crystal, case, functional, remark, result
amorphous In-Ga-Zn oxide (In:Ga:Zn = 1:3:2), "Ga atom (bonded to 4 O at 1.85 to 1.87 Å), defect-free, quenched sample 8", HSE06 on r2SCAN geometries, such values missed their lab check; a learned potential made the glass, ⁷¹Ga quadrupolar coupling constant C_Q -11.3 MHz
amorphous In-Ga oxide (In:Ga = 1:2), "Ga atom (bonded to 5 O; 3.36 Å from the defect) at an O vacancy holding one H (charge +1; as H on metal; the missing O was bonded to 1 In and 3 Ga; nearest metals Ga at 1.9 Å, Ga at 1.9 Å, Ga at 2.2 Å, In at 2.3 Å and Ga at 3.4 Å)", HSE06 on r2SCAN geometries, such values missed their lab check; a learned potential made the glass, ⁷¹Ga quadrupolar coupling constant C_Q 14.9 MHz
amorphous gallium zinc oxide with an atomic Ga:Zn ratio of 2:1, "Ga atom (bonded to 5 O; to 4 O without the defect; 2.57 Å from the defect) at an O vacancy holding two H (charge +2; as one H on metal and a hydroxyl; the missing O was bonded to 2 Ga and 1 Zn; nearest metals Zn at 1.7 Å, Ga at 1.8 Å, Ga at 3.1 Å, Ga at 3.3 Å and Ga at 3.3 Å)", r2SCAN, "such values missed their lab check; a learned potential made the glass; includes a lasting rearrangement of the glass; the sign means little, as η is near 1", ⁷¹Ga quadrupolar coupling constant C_Q 25.7 MHz; η (EFG) 0.94
amorphous-phase Ga₂O₃, "Ga atom (bonded to 4 O at 1.84 to 1.92 Å), defect-free, melt-quenched sample 7", r2SCAN, such values missed their lab check; a learned potential made the glass, ⁷¹Ga quadrupolar coupling constant C_Q -20.3 MHz; η (EFG) 0.48
amorphous indium gallium oxide with an atomic In:Ga ratio of 1:5, "Ga atom (bonded to 5 O; 3.82 Å from the defect) at an O vacancy holding one H (charge -1; as H on metal; the missing O was bonded to 1 In and 2 Ga; nearest metals Ga at 1.8 Å, In at 2.1 Å, Ga at 2.1 Å, Ga at 3.4 Å and Ga at 3.6 Å)", r2SCAN, "such values missed their lab check; a learned potential made the glass; metals trap two of the electrons, and in HSE06 such forms are almost never as stable as charge +1", ⁷¹Ga quadrupolar coupling constant C_Q -12.3 MHz; η (EFG) 0.22
amorphous Ga-Zn oxide (Ga:Zn = 5:1), "Ga atom (bonded to 4 O; 2.31 Å from the defect) at interstitial H (charge +1; as a hydroxyl; nearest metals Ga at 2.3 Å, Ga at 2.5 Å, Zn at 2.6 Å, Ga at 2.6 Å and Zn at 3.1 Å)", LAK on r2SCAN geometries, such values missed their lab check; a learned potential made the glass, ⁷¹Ga quadrupolar coupling constant C_Q -24.3 MHz
amorphous In-Ga-Zn oxide (In:Ga:Zn = 1:3:6), "Ga atom (with a share of the trapped electrons; neighbours O at 1.92, 1.93 and 1.94 Å; nearest metal Zn at 2.41 Å; 3.89 Å from the defect) at an O vacancy holding one H (charge -1; as H on metal; the missing O was bonded to 1 Ga and 3 Zn; nearest metals Ga at 1.8 Å, Zn at 2.0 Å, Zn at 2.0 Å, Zn at 2.6 Å and In at 3.3 Å)", LAK on r2SCAN geometries, "such values missed their lab check; a learned potential made the glass; it may ionize in a larger cell; metals trap two of the electrons, and in HSE06 such forms are almost never as stable as charge +1; the sign means little, as η is near 1", ⁷¹Ga quadrupolar coupling constant C_Q -20.3 MHz; η (EFG) 0.81
amorphous In-Ga-Zn oxide (In:Ga:Zn = 1:1:4), "Ga atom (bonded to 4 O at 1.83 to 1.90 Å), defect-free, quenched sample 6", r2SCAN, such values missed their lab check; a learned potential made the glass, ⁷¹Ga quadrupolar coupling constant C_Q 11.2 MHz; η (EFG) 0.52